DFT results

Formula  Symmetry  Theory  Energy of formation [eV per atom]
PbLa  I4$_1$/amd  DFT (PBEsol)  -0.6